Computed values

| crystal | space group | system | expt. | method | remark | result |
|---|---|---|---|---|---|---|
| CsScHgF6 | P312 | neutral O interstitial, 27-atom cell | - | GW (G0W0@r²SCAN) | - | computed largest gap near E_F 6.246 eV; computed energy gap between occupied and unoccupied states 6.246 eV |
| Ga3AlAs4 | P21 | - | Ga0.75Al0.25As (alloy, F-43m): band gap = 1.81 eV (film, 300 K, direct, reflectivity) | HSEsol | - | computed largest gap near E_F 0.241 eV; computed energy gap between occupied and unoccupied states 0.241 eV |
| Mg6Ti11BiO30 | P1 | - | - | HISS | - | computed largest gap near E_F 1.956 eV; computed energy gap between occupied and unoccupied states 1.486 eV; max. atomic spin moment m_s 0.172 Bohr magnetons |
| tetragonal At2Cl2Cs2Sn | I4/mmm | - | - | DFT (LDA) | - | computed largest gap near E_F 1.121 eV; computed energy gap between occupied and unoccupied states 1.121 eV |
| Li3NbO4 | I-43m | Si substituting for Li, 1 in 12 | - | PBE0 | - | computed largest gap near E_F 3.066 eV; computed energy gap between occupied and unoccupied states 1.929 eV; net spin magnetisation per cell 1 Bohr magnetons; max. atomic spin moment m_s 0.618 Bohr magnetons |
| tetragonal cesium strontium trifluoride (CsSrF3) | P4/mbm | neutral native Cs interstitial (Cs(i)), 30-atom cell | - | hybrid DFT (HSE06) | - | computed largest gap near E_F 7.507 eV; computed energy gap between occupied and unoccupied states 0.000 eV |
| monoclinic ordered Sc0.375In0.125Al0.5N | Pm | neutral N vacancy (VN) (site 2 of 8), 48-atom cell | - | DD-RSH-CAM | - | computed largest gap near E_F 1.441 eV; computed energy gap between occupied and unoccupied states 1.421 eV; net spin magnetisation per cell 1 Bohr magnetons; max. atomic spin moment m_s 0.092 Bohr magnetons |
| monoclinic ordered Mg0.5Cd0.5S0.5Se0.5 | Cm | neutral Se vacancy (VSe) (next to 3 Cd and 1 Mg), 36-atom cell | - | HISS | - | computed largest gap near E_F 2.883 eV; computed energy gap between occupied and unoccupied states 2.883 eV |
| monoclinic ordered Cd0.5Zn0.5Se0.875Te0.125 | Pm | neutral Se vacancy (VSe) (site 5 of 7), 32-atom cell | - | r²SCAN+D3(BJ)-ATM | - | computed largest gap near E_F 1.474 eV; computed energy gap between occupied and unoccupied states 1.474 eV |
| ordered InTe0.25Se0.375S0.375 | - | substitutional N impurity at the Se site (NSe) (site 3 of 3) in a sheet, 1 in 6 | - | r²SCAN+rVV10 | - | computed largest gap near E_F 0.898 eV; computed energy gap between occupied and unoccupied states 0.528 eV |
| monoclinic F5H4K | C2/c | substitutional Tl impurity at the K site (TlK), 1 in 4 | - | DFT-PBEsol | doubtful: it relaxed to a cell whose proportions differ from the given one's by over 8% | computed largest gap near E_F 6.062 eV; computed energy gap between occupied and unoccupied states 6.062 eV |
| trigonal ordered Ba0.5Sr0.5SO4 | P-3m1 | substitutional La impurity at the Sr site (LaSr), 25% La | - | hybrid DFT (HSE06) | - | computed largest gap near E_F 5.532 eV; computed energy gap between occupied and unoccupied states 0.740 eV; net spin magnetisation per cell 1 Bohr magnetons; max. atomic spin moment m_s 0.300 Bohr magnetons |